Computed values

compound; space group; method; wire grid polariser extinction ratio (ER) at 365 nm [dB]; TM transmittance of the wire grid at 365 nm [%]
rhombohedral La2Pt3P; R-3m, #166; Meep, on r2SCAN; 25.5; 65